DFT results

HSE06 gives the B_{Ga}-Vac_{As} complex in GaAs (total spin moment of 1 μB in the 0 charge state and 0 μB in the -1 charge state, with a metastable structure in the 0 charge state) (remark: the same atoms are lower as another defect; the pair isn't bound at some charges) a transition level ε(0/-) measured from the VBM of 0.92 eV and a transition level ε(0/-) measured down from the CBM of 0.43 eV.

PBEsol gives the band of the up-and-down vibration of H bonded to three Ru (16 modes per cell) on Ru(0001), with a full layer of H in fcc hollows (simulation cell of 1.0 nm²) (remark: not checked against measurements) an IR intensity per cell with the field normal to the surface of 0.3 km/mol.

transition-state theory on rev-vdW-DF2 predicts that a single Zr_ad on clean W2N(001) (β-Mo2N type, tetragonal) (remark: the same calculation in r2SCAN+rVV10 missed its lab check on barriers; the surface is metastable, as it has a lower form) has a surface-diffusion hop rate per path, lowest-barrier direction, 25 °C of 0.00029 s⁻¹, a surface-diffusion hop rate per path, lowest-barrier direction, 100 °C of 0.45 s⁻¹, a surface-diffusion hop rate per path, lowest-barrier direction, 250 °C of 2000 s⁻¹ and a surface-diffusion hop rate per path, lowest-barrier direction, 400 °C of 200000 s⁻¹.

r2SCAN ΔSCF predicts that a Zn atom (neighbours O at 1.95, 1.97, 2.03 and 2.07 Å; nearest metal Zn at 2.88 Å; 2.66 Å from the defect) at interstitial H (charge +1; as a hydroxyl; nearest metals In at 2.6 Å, Zn at 2.7 Å, In at 2.7 Å, Ga at 2.7 Å and In at 3.0 Å) in amorphous indium gallium zinc oxide with an atomic ratio of In:Ga:Zn = 2:1:2 (remark: not checked against measurements; a learned potential made the glass; without the cell's charged background, about 0.2 eV higher per unit of positive charge) has a Zn 2p core-level shift (CLS) from the mean Zn binding energy in the pristine film of 0.63 eV.

r2SCAN+rVV10 predicts that a surface O atom (bonded to 5 La; 3.3 Å below the adsorbate-free surface's top heavy atom) beside reacted XeF2 (split into Xe (with no bond to the surface) and 2 × F (on La)) on hydroxylated (0001) surface of hexagonal La2O3 with 10.0 OH groups per nm² (adsorbate coverage of 0.83 per nm²) (remark: one of several forms of this termination; the surface is metastable, as it has a lower form; other products may be lower) has a d_min(O–La) of 2.42 Å and a longest O–La bond of 3.09 Å.

RPBE on r2SCAN geometries predicts that the point defect Be_{Al} in AuAl2 (Fm-3m, #225) (remark: not checked against measurements) has a Be impurity formation energy, referenced to bulk Be and bulk Al of 0.85 eV.

r2SCAN predicts that an O atom (bonded to 2 Ga and 1 Zn; 2.75 Å from the defect) at an O vacancy holding two H (charge 0; as two H on metals; the missing O was bonded to 2 Ga and 1 Zn; nearest metals Ga at 1.8 Å, Ga at 2.1 Å, Zn at 2.1 Å, Ga at 3.5 Å and Zn at 3.7 Å) in Ga-Zn-O in the amorphous phase (Ga:Zn at. ratio 1:1) (remark: not checked against measurements; a learned potential made the glass; with the core hole its sign may differ) has an initial-state O 1s core-level shift (CLS) from the mean O binding energy in the defect-free film of 0.06 eV and a ΔEB(O 1s, initial state) with respect to the same site in the defect-free cell of 0.10 eV.

HSE06 on r2SCAN geometries gives a Ga atom (neighbours O at 1.88, 1.91, 1.92 and 1.93 Å; H at 1.72 Å; nearest metal Ga at 2.83 Å; 1.72 Å from the defect) at interstitial H (charge -1; as H on metal; nearest metals Ga at 1.7 Å, In at 2.1 Å, Ga at 2.5 Å, Ga at 3.1 Å and Ga at 3.4 Å) in In-Ga-O in the amorphous phase (In:Ga at. ratio 1:2) (remark: such values missed their lab check; a learned potential made the glass; usually not the lowest form at this charge) a C_Q(⁷¹Ga) of 23.3 MHz and a quadrupolar asymmetry of 0.33.